DFT results

Formula, Case, Theory, Remark, Result
α-cristobalite SiO2(101) surface with 4.9 single silanol groups per nm², "O atom (in CHO2Ru; bonded to C and Ru; accepting an H bond from O; one of 2 alike) of the adsorbed product of the step O-Ru(C5H5)* + HCOOH → O-Ru(O2CH)* + CpH (earlier: RuCp2 binds at O-H and loses Cp as CpH), adsorbate coverage of 0.61 per nm²", PBEsol ΔSCF on r2SCAN+rVV10 geometries, "its lab check passed, but had no case like this; the product may have lower forms", "O 1s binding energy (referenced to the vacuum level of the adsorbate-free surface, calibrated to one measured line) 538.39 eV; O 1s CLS relative to the substrate component 0.45 eV"
"hydroxyl-covered m-HfO2(-111) with terminal OH at 2.3/nm², bridging OH at 2.3/nm² and H2O at 2.3/nm²", "surface O atom (bonded to H and Hf, and to Al of the adsorbate; level with the adsorbate-free surface's top heavy atom) beside the adsorbed product of the step O-H* + AlMe3 → O-AlMe2* + CH4, adsorbate coverage of 0.76 per nm²", HSE06 ΔSCF on r2SCAN+rVV10 geometries, "its lab check passed, but had no case like this; the product may have lower forms", "O 1s binding energy (referenced to the vacuum level of the adsorbate-free surface, calibrated to one measured line) 536.68 eV; O 1s CLS relative to the substrate component 1.96 eV"
bare monoclinic ZrO2(001), "O atom (in CH3O; bonded to C, and to 2 Zr of the surface) of reacted MeOH (split into CH3O (on Zr) and H (on O)), coverage 0.93 per nm²", r2SCAN ΔSCF on r2SCAN+rVV10 geometries, "its lab check passed, but had no case like this; the surface is metastable, as it has a lower form; other products may be lower", "O 1s binding energy (referenced to the vacuum level of the adsorbate-free surface, calibrated to one measured line) 536.93 eV; O 1s CLS relative to the substrate component 1.25 eV; initial-state contribution to the O 1s core-level shift relative to the substrate peak 0.39 eV; core-hole screening contribution to the O 1s BE shift relative to the substrate signal 0.86 eV"